Computed values

1. monoclinic Li₃FeN₂ (space group C2/c), neutral point defect Li_Fe, 24-atom host supercell: PBEsol DOS within ~0.4 eV of E_F 0.338 states/eV per atom, spin polarization near E_F 11.74 %, total spin moment m_s of the cell 5.676 Bohr magnetons, maximum local spin moment 1.675 Bohr magnetons
2. orthorhombic PdCu₇ (space group Pmmm), neutral point defect Cu_Pd, 32-atom cell, Pd-rich growth conditions: WC (remark: doubtful: it includes the strain energy of another functional's geometry) formation energy E_f 0.11 eV
3. FeB-type ThSi, point defect Y_Th, 1 out of 16: r2SCAN DOS within ~0.4 eV of E_F 0.657 states/eV per atom
4. (11-20)-oriented alpha-LiAlO₂ surface (space group R-3m), t_film = 5.7 Å: HSE06@PBE electron affinity (EA) 2.17 eV
5. trigonal Au₃AgIn (space group P3m1), neutral point defect V_Ag, 30 atoms per supercell, pure elements as reference: LDA formation energy E_f 0.71 eV
6. orthorhombic Si₂N₂O (space group Cmc2₁), point defect As_O, 1 out of 6: PBE total spin moment m_s of the cell 1 Bohr magnetons, maximum local spin moment 0.922 Bohr magnetons
7. (0 0 1)-oriented cubic IrO₂ surface (space group Pa-3), t_film = 7.3 Å: r2SCAN DOS within ~0.2 eV of E_F 0.694 states/eV per atom
8. orthorhombic MgSn₅O₆ (space group Pmm2), two-dimensional structure, 2-layer: r²SCAN+D3(BJ) calculated energy band gap 1.17 eV
9. (1 0 0)-oriented monoclinic SrCa₅ surface (space group C2/m), t_film = 9.7 Å: PBE surface energy σ 0.43 J m⁻²
10. (1 1 0)-oriented ZnTe surface, t_film = 6.4 Å: r²SCAN+D3(BJ) electron affinity (EA) 3.63 eV; vs experiment: ZnTe (F-43m): electron affinity 3.5 eV (300 K)
11. YZnPO (space group R-3m), (11-20) surface, 9.6 Å film: PBEsol surface energy σ 1.06 J m⁻²
12. (10-10)-oriented trigonal Sc₂InN₃ surface (space group P-3m1), t_film = 8.4 Å: PBE (remark: doubtful: it includes the strain energy of another functional's geometry) surface energy σ 2.71 J m⁻²
13. Ge3C (space group P3m1): PBEsol lowest zone-centre optic mode frequency (negative when imaginary) 63.05 cm-1
14. (11-20)-oriented rhombohedral Zn₂AsBr surface (space group R3m), t_film = 8.1 Å: LDA ionization potential (IP) 5.47 eV
15. Ti2GeSi3 (space group C2), (100) surface, 6.3 Å film: PBEsol surface energy σ 1.99 J m⁻²
16. orthorhombic ordered NiSi₀.₅Ge₀.₅ (space group Pmc2₁): PBE density 6.974 g cm⁻³, ⟨d_NN⟩ 2.319 Å, a-axis length 3.405 Å, b-axis lattice constant 5.755 Å, c lattice constant 5.300 Å, mean Ge–neighbor distance (6 nearest neighbors) 2.406 Å
17. CoAg2Cu (space group Cm): vdW-DF DOS within ~0.4 eV of E_F 0.920 states/eV per atom, spin polarization near E_F -66.94 %, maximum local spin moment 1.659 Bohr magnetons
18. trigonal SnGe₂ (space group P3m1), neutral point defect Hᵢ, 24-atom host supercell: PBEsol (remark: doubtful) DOS within ~0.4 eV of E_F 0.147 states/eV per atom
19. (1 0 0)-oriented orthorhombic MnVO₄ surface (space group Pmn2₁), t_film = 5.7 Å: MACE-MPA-0 (machine-learned potential) surface energy σ 0.53 J m⁻²
20. (0 1 0)-oriented orthorhombic TiNbO₄ surface (space group Pnc2), t_film = 9.3 Å: MACE-MPA-0 (machine-learned potential) surface energy σ 0.94 J m⁻²
21. monoclinic Mg₂GeSiN₄ (space group Pc), neutral point defect V_Si, 32 atoms per supercell, pure elements as reference: PBEsol+D3(BJ) (remark: doubtful: it includes the strain energy of another functional's geometry) formation energy E_f 12.20 eV
22. (0001)-oriented hcp Fe surface, t_film = 9.6 Å: EAM (force field) surface energy σ 2.27 J m⁻²; vs experiment: Fe (bcc, Im-3m): mean surface energy 2.1 J/m²
23. trigonal Zn₃In₂S₆ (space group P3m1), point defect Li_Zn (site 3 of 3), 1 out of 9: vdW-DF-cx (remark: doubtful: it includes the strain energy of another functional's geometry) ΔE_sub -1.02 eV
24. (1 1 1)-oriented antifluorite Ir₂P surface, t_film = 19.4 Å: r2SCAN DOS within ~0.2 eV of E_F 0.342 states/eV per atom
25. tetragonal PtCuAl₄ (space group I422): WC (remark: doubtful) DOS within ~0.2 eV of E_F 0.395 states/eV per atom
26. (11-20)-oriented 2H-SiC surface, 4.6 Å layer with hydrogen surface passivation: PBE surface energy referenced to the bulk and molecular H₂ -0.035 J m⁻²
27. trigonal ordered HfS₀.₄Se₁.₆ (space group P3m1): LDA (VWN) calculated occupied-unoccupied gap 0.141 eV
28. (10-11)-oriented trigonal Gd₂O₂Se surface (space group P-3m1), t_film = 12.0 Å: SevenNet-0 (machine-learned potential) surface energy σ 1.15 J m⁻²
29. rhombohedral GaAlO₃ (space group R-3), point defect N_O, N doping level: 8.33%: PBEsol a-axis length 4.914 Å, c lattice constant 13.30 Å, average nearest-neighbor distance at the 4-coordinate dopant site 1.995 Å, atomic volume change ΔΩ/Ω_0 1.165 %
30. O3-NaCoO2 (space group R-3m), (11-20) surface, 8.7 Å film: PBE+U ionization potential (IP) 3.50 eV
31. 3R-GaSe, two-dimensional structure, 2-layer: PET-OMat-S+D3(BJ) (machine-learned potential) cleaving energy 0.30 J m⁻²
32. (1 1 0)-oriented InP surface, t_film = 10.5 Å: PBE0@PBE calculated energy band gap 2.28 eV; vs experiment: bulk InP (sphalerite, F-43m): band gap 1.35 eV (at Γ)